Within HISS, interstitial hydrogen in amorphous gallium zinc oxide (Ga:Zn = 5:1) (174-atom sample no. 2, Fermi level at the conduction band minimum, against ½H2) (remark: a learned potential made the glass; the activation energy is too high, to judge by measurements) is found to have a lowest formation energy plus long-range migration barrier (charge +1) of 1.33 eV.
Within DFT (r2SCAN), interstitial hydrogen in amorphous gallium zinc oxide (Ga:Zn = 2:1) (168-atom sample no. 6, Fermi level at the conduction band minimum, against ½H2) (remark: a learned potential made the glass; the activation energy is too high, to judge by measurements) is found to have a lowest formation energy plus long-range migration barrier (charge +1) of 0.86 eV.
O-vacancy defect in a-In-Ga-Zn-O of metal composition In:Ga:Zn = 2:1:3 (atomic) (162-atom sample no. 1, Fermi level at the conduction band minimum, against ½O2) was studied in HISS (remark: a learned potential made the glass; not checked against measurements; corrected for the glass's own relaxation), where its lowest formation energy plus long-range migration barrier (charge +2) equals 3.59 eV.
Within DFT (r2SCAN), hydrogen interstitial (H_i) in low-density amorphous InGaZnO4, density 5.53 g/cc (168-atom sample no. 8, Fermi level at the conduction band minimum, against ½H2) (remark: a learned potential made the glass; the activation energy is too high, to judge by measurements) is found to have a lowest formation energy plus long-range migration barrier (charge +1) of 0.26 eV.
interstitial H in amorphous In-Ga-Zn oxide (In:Ga:Zn = 3:2:1) (174-atom sample no. 3, Fermi level at the conduction band minimum, against ½H2) was studied in DD-PBE0 (remark: a learned potential made the glass; the activation energy is too high, to judge by measurements), where its lowest formation energy plus long-range migration barrier (charge +1) equals 0.59 eV.
Within HSE06 (relaxed in HSE06), V_O in amorphous Ga-Zn-O (Ga:Zn = 1:1 at. ratio) (162-atom sample no. 5, Fermi level at the conduction band minimum, against ½O2) (remark: a learned potential made the glass; not checked against measurements; a lower path may be missing) is found to have a lowest formation energy plus long-range migration barrier (charge +2) of 5.05 eV.
amorphous indium gallium zinc oxide (In:Ga:Zn = 1:3:2 in atomic ratio) with interstitial hydrogen (168-atom sample no. 7, Fermi level at the conduction band minimum, against ½H2) was studied in DFT (r2SCAN) (remark: a learned potential made the glass; the activation energy is too high, to judge by measurements), where its lowest formation energy plus long-range migration barrier (charge +1) equals 0.36 eV.
Within HSE06 (relaxed in HSE06), V_O in amorphous In-Ga-O (In:Ga = 1:2 at. ratio) (180-atom sample no. 1, Fermi level at the conduction band minimum, against ½O2) (remark: a learned potential made the glass; not checked against measurements; a lower path may be missing) is found to have a lowest formation energy plus long-range migration barrier (charge +2) of 3.55 eV.
Within DFT (r2SCAN), interstitial H in amorphous In2O3 (180-atom sample no. 1, Fermi level at the conduction band minimum, against ½H2) (remark: a learned potential made the glass; the activation energy is too high, to judge by measurements) is found to have a lowest formation energy plus long-range migration barrier (charge +1) of -0.61 eV.
Within DFT (r2SCAN), interstitial H in amorphous In-Ga-Zn oxide (In:Ga:Zn = 3:1:2) (168-atom sample no. 5, Fermi level at the conduction band minimum, against ½H2) (remark: a learned potential made the glass; the activation energy is too high, to judge by measurements) is found to have a lowest formation energy plus long-range migration barrier (charge +1) of -0.14 eV.
Within hybrid DFT (HSE06), V_O in amorphous In-Zn-O (In:Zn = 5:1 at. ratio) (mean over samples, Fermi level at the conduction band minimum, against ½O2) (remark: a learned potential made the glass; not checked against measurements) is found to have a lowest formation energy plus long-range migration barrier (charge +2) of 2.21 eV.
amorphous indium gallium zinc oxide (In:Ga:Zn = 5:1:3 in atomic ratio) with interstitial hydrogen (168-atom sample no. 2, Fermi level at the conduction band minimum, against ½H2) was studied in HISS (remark: a learned potential made the glass; the activation energy is too high, to judge by measurements; the highest saddle's energy is only estimated), where its lowest formation energy plus long-range migration barrier (charge +1) equals 0.44 eV.
V_O in amorphous In-Ga-O (In:Ga = 3:1 at. ratio) (180-atom sample no. 4, Fermi level at the conduction band minimum, against ½O2) was studied in hybrid DFT (HSE06) (remark: a learned potential made the glass; not checked against measurements; the highest saddle's energy is only estimated; corrected for the glass's own relaxation; a lower path may be missing), where its lowest formation energy plus long-range migration barrier (charge +2) equals 2.31 eV.
amorphous indium gallium zinc oxide (In:Ga:Zn = 1:1:4 in atomic ratio) with interstitial hydrogen (156-atom sample no. 3, Fermi level at the conduction band minimum, against ½H2) was studied in HISS (remark: a learned potential made the glass; the activation energy is too high, to judge by measurements), where its lowest formation energy plus long-range migration barrier (charge +1) equals 0.76 eV.
Within HSE06 (relaxed in HSE06), V_O in amorphous In-Zn-O (In:Zn = 1:5 at. ratio) (150-atom sample no. 4, Fermi level at the conduction band minimum, against ½O2) (remark: a learned potential made the glass; not checked against measurements; the highest saddle's energy is only estimated) is found to have a lowest formation energy plus long-range migration barrier (charge +2) of 2.98 eV.
Within HSE06 (relaxed in HSE06), interstitial H in amorphous In-Ga-Zn oxide (In:Ga:Zn = 3:1:1) (168-atom sample no. 3, Fermi level at the conduction band minimum, against ½H2) (remark: a learned potential made the glass; the activation energy is too high, to judge by measurements; corrected for the glass's own relaxation) is found to have a lowest formation energy plus long-range migration barrier (charge +1) of 0.12 eV.
Within HISS, interstitial H in amorphous In-Ga oxide (In:Ga = 1:1) (180-atom sample no. 4, Fermi level at the conduction band minimum, against ½H2) (remark: a learned potential made the glass; the activation energy is too high, to judge by measurements) is found to have a lowest formation energy plus long-range migration barrier (charge +1) of 0.74 eV.
Within hybrid DFT (HSE06), amorphous indium gallium zinc oxide (In:Ga:Zn = 1:1:2 in atomic ratio) with interstitial hydrogen (162-atom sample no. 6, Fermi level at the conduction band minimum, against ½H2) (remark: a learned potential made the glass; the activation energy is too high, to judge by measurements) is found to have a lowest formation energy plus long-range migration barrier (charge +1) of 0.28 eV.
Within HISS, O-vacancy defect in a-In-Ga-Zn-O of metal composition In:Ga:Zn = 1:3:6 (atomic) (154-atom sample no. 1, Fermi level at the conduction band minimum, against ½O2) (remark: a learned potential made the glass; not checked against measurements) is found to have a lowest formation energy plus long-range migration barrier (charge +2) of 5.65 eV.
Within DFT (r2SCAN), O-vacancy defect in a-In-Ga-Zn-O of metal composition In:Ga:Zn = 4:1:1 (atomic) (mean over samples, Fermi level at the conduction band minimum, against ½O2) (remark: a learned potential made the glass; not checked against measurements) is found to have a lowest formation energy plus long-range migration barrier (charge +2) of 2.72 eV.
Within DD-PBE0, V_O in amorphous Ga-Zn-O (Ga:Zn = 1:5 at. ratio) (150-atom sample no. 3, Fermi level at the conduction band minimum, against ½O2) (remark: a learned potential made the glass; not checked against measurements) is found to have a lowest formation energy plus long-range migration barrier (charge +2) of 5.71 eV.
Within HSE06 (relaxed in HSE06), interstitial hydrogen in amorphous indium zinc oxide (In:Zn = 1:3) (153-atom sample no. 2, Fermi level at the conduction band minimum, against ½H2) (remark: a learned potential made the glass; the activation energy is too high, to judge by measurements) is found to have a lowest formation energy plus long-range migration barrier (charge +1) of 0.11 eV.
V_O in amorphous Ga-Zn-O (Ga:Zn = 1:2 at. ratio) (156-atom sample no. 6, Fermi level at the conduction band minimum, against ½O2) was studied in HISS (remark: a learned potential made the glass; not checked against measurements), where its lowest formation energy plus long-range migration barrier (charge +2) equals 5.86 eV.
interstitial H in amorphous In-Ga-Zn oxide (In:Ga:Zn = 5:1:6) (162-atom sample no. 1, Fermi level at the conduction band minimum, against ½H2) was studied in HISS (remark: a learned potential made the glass; the activation energy is too high, to judge by measurements; the highest saddle's energy is only estimated), where its lowest formation energy plus long-range migration barrier (charge +1) equals 0.32 eV.
V_O in amorphous In-Ga-O (In:Ga = 2:1 at. ratio) (180-atom sample no. 2, Fermi level at the conduction band minimum, against ½O2) was studied in DFT (r2SCAN) (remark: a learned potential made the glass; not checked against measurements; the highest saddle's energy is only estimated), where its lowest formation energy plus long-range migration barrier (charge +2) equals 2.90 eV.
amorphous indium gallium zinc oxide (In:Ga:Zn = 2:2:1 in atomic ratio) with interstitial hydrogen (168-atom sample no. 2, Fermi level at the conduction band minimum, against ½H2) was studied in DFT (r2SCAN) (remark: a learned potential made the glass; the activation energy is too high, to judge by measurements), where its lowest formation energy plus long-range migration barrier (charge +1) equals 0.01 eV.
amorphous indium gallium zinc oxide (In:Ga:Zn = 1:2:1 in atomic ratio) with interstitial hydrogen (171-atom sample no. 5, Fermi level at the conduction band minimum, against ½H2) was studied in HISS (remark: a learned potential made the glass; the activation energy is too high, to judge by measurements), where its lowest formation energy plus long-range migration barrier (charge +1) equals 0.94 eV.
amorphous indium gallium zinc oxide (In:Ga:Zn = 2:1:1 in atomic ratio) with interstitial hydrogen (mean over samples, Fermi level at the conduction band minimum, against ½H2) was studied in HISS (remark: a learned potential made the glass; the activation energy is too high, to judge by measurements), where its lowest formation energy plus long-range migration barrier (charge +1) equals 0.52 eV.
V_O in amorphous In-Ga-O (In:Ga = 1:5 at. ratio) (180-atom sample no. 2, Fermi level at the conduction band minimum, against ½O2) was studied in HISS (remark: a learned potential made the glass; not checked against measurements), where its lowest formation energy plus long-range migration barrier (charge +2) equals 5.35 eV.
Within hybrid DFT (HSE06), interstitial hydrogen in amorphous Ga2O3 (180-atom sample no. 2, Fermi level at the conduction band minimum, against ½H2) (remark: a learned potential made the glass; the activation energy is too high, to judge by measurements) is found to have a lowest formation energy plus long-range migration barrier (charge +1) of 1.18 eV.